Calculated properties

At the r²SCAN+rVV10 level, La2SnO (space group P4/nmm) shows a computed energy band gap of 0.00 eV.

At the r²SCAN with independent particles and G0W0's gap, at 589 nm level, zircon-type TaBO<sub>4</sub> (gap: G0W0, wavelength: 589, thickness: 500) shows a refractive index at 589 nm (for photon energies below the direct gap) of 2.10 and a birefringence Δn at 589 nm for a photon energy below the direct gap of 0.063.

At the r²SCAN level, SnAu<sub>15</sub>Ag<sub>20</sub> (space group Pmm2) shows a density ρ of 13.77 g cm⁻³, a decomposition energy (negative if stable) of 20 meV/atom, a cohesion energy of 3.17 eV/atom and a density of states at the Fermi energy of 0.26 per eV per atom.

According to G0W0@r²SCAN (with r²SCAN's spin-orbit coupling added), SnMgAg<sub>2</sub>S<sub>4</sub> (space group Pc) has a computed smallest direct gap from G0W0 with spin-orbit coupling of 2.27 eV and a computed energy of the minimum direct gap above E<sub>g</sub> in G₀W₀ with SO coupling of 0.00 eV.

According to PBE0, CaBa<sub>2</sub>O<sub>3</sub> (space group P-3m1) has a magnetic moment of 0.00 μB per atom.

According to r²SCAN, Al<sub>20</sub>Cr<sub>2</sub>U (space group Fd-3m) has an rms electron velocity at the Fermi level of 3.09 10⁵ m/s, an ω<sub>p</sub>,a of 2.76 eV, a Drude plasma frequency for E ∥ b of 2.76 eV and a c-axis plasma frequency of 2.76 eV.

At the r²SCAN level, CaTiN2 (space group P4/nmm) shows an E<sub>form</sub> of -1.65 eV/atom.

According to G0W0@r²SCAN, Nd<sub>3</sub>NSe<sub>3</sub> (space group Pnma) (remark: 4f levels left out) has a smallest direct quasiparticle gap from G0W0 on top of r2SCAN of 2.14 eV and an energy of the minimum direct gap above E<sub>g</sub> in r²SCAN-based G₀W₀ of 0.00 eV.

According to r²SCAN, a Zn<sub>3</sub>RhCa<sub>2</sub>(01-12) slab (space group R-3m) has a surface energy γ of 0.91 J m-2.

At the HSE06 level, Cu<sub>2</sub>YTe<sub>3</sub> (space group C2/m) shows an E<sub>form</sub> of -0.74 eV/atom.

At the RPBE level, a CsCl-type CoTi(1 1 0) slab shows a RPBE-calculated chlorine adsorption energy ΔE_Cl* of -1.935 eV.

According to r²SCAN+rVV10, a GaLa<sub>2</sub>Te(0 1 0) slab (space group Cmcm) has a work function of 3.57 eV.

At the r²SCAN+rVV10, against HSE06's band edges level, interstitial Zn in MgBeTe2 (space group I-42d) shows a position of the defect's donor level below E<sub>CBM</sub> of 1.45 eV and a trap depth of the deepest defect level, relative to the nearest band edge of 1.40 eV.

At the r²SCAN level, a Zr<sub>2</sub>ScN<sub>3</sub>(1 0 3) slab (space group Immm) shows a work function of 2.01 eV.

According to HSE06, the neutral selenium vacancy in chalcopyrite AlAgSe<sub>2</sub> (space group I-42d) (Se-rich) has an energy of formation of 3.19 eV.

At the HSE06 level, CdHgOSe (space group Pca2<sub>1</sub>) shows a computed minimum vertical gap between the valence and conduction bands of 0.34 eV and a computed E<sub>g</sub>^SOC of 0.16 eV.

At the HSE06 level, PbYCuS3 (space group Pnma) shows a computed minimum vertical gap between the valence and conduction bands of 2.49 eV and a computed E<sub>g</sub>^SOC of 2.09 eV.

According to r²SCAN, Na2Sn(SeO4)2 (space group R-3m) has a K<sub>0</sub> of 52 GPa.

According to r²SCAN+U, CrCa<sub>2</sub>O<sub>4</sub> (space group Pna2<sub>1</sub>) has a K<sub>0</sub> of 97 GPa.

According to r²SCAN, the (20-1) surface of Mn3Pd7 (space group C2/m) has a work function of 4.58 eV.

At the r²SCAN level, Nb<sub>5</sub>Sb<sub>4</sub> (space group I4/m) shows a shear modulus of elasticity of 51 GPa and a Young's modulus E of 131 GPa.

At the r²SCAN level, the neutral silver vacancy in Ag<sub>2</sub>Ba<sub>2</sub>Te<sub>3</sub> (space group C2/m) (Ag-rich) shows an energy of formation of 0.71 eV.

At the r²SCAN level, LaNi3Cu2 (space group P6/mmm) shows a K<sub>0</sub> of 136 GPa.

According to r²SCAN, WLa<sub>7</sub>Rb<sub>24</sub>Sb<sub>16</sub>O<sub>48</sub> (space group Cm) (remark: the magnetic order is undecided) has a magnetic moment of 0.01 μB per atom.